Computed values

r²SCAN run on NiAs-type AlP (space group P63/mmc, No. 194), under 2 GPa pressure finished: lowest q = 0 optical phonon frequency ν_opt (minus sign if imaginary) = 191.8 cm^-1
r²SCAN run on Ga2STe2 (space group Imm2) finished: lowest q = 0 optical phonon frequency ν_opt (minus sign if imaginary) = 64.80 cm^-1, mean κ_lat (T = 300 K) = 6.821 W/mK, average κ_L at 300 K (isotopically pure) = 6.995 W/mK
EAM (force field) run on WFe5 (space group P-62m) finished: lowest q = 0 optical phonon frequency ν_opt (minus sign if imaginary) = 73.18 cm^-1
MACE-MPA-0+D3(BJ) (machine-learned potential) run on Sn3GeS2Se6 (space group P3m1, No. 156), (0001) biaxial strain, ε = -0.8% finished: lowest q = 0 optical phonon frequency ν_opt (minus sign if imaginary) = 15.37 cm^-1
PBEsol run on B19 WIr (space group Pmma), +0.8% biaxial strain in the (001) plane finished: lowest q = 0 optical phonon frequency ν_opt (minus sign if imaginary) = 93.66 cm^-1
HISS run on Ga2Ni2RuCuTa2 (space group C222, No. 21) finished: lowest q = 0 optical phonon frequency ν_opt (minus sign if imaginary) = 51.92 cm^-1
PET-OMat-S (machine-learned potential) run on AlIn4PAs4 (space group R3m, No. 160), -3% strain along [11-20], no Poisson relaxation finished: lowest q = 0 optical phonon frequency ν_opt (minus sign if imaginary) = 32.43 cm^-1
LDA run on ZrSeS (space group P2/m, No. 10) finished: lowest q = 0 optical phonon frequency ν_opt (minus sign if imaginary) = 77.10 cm^-1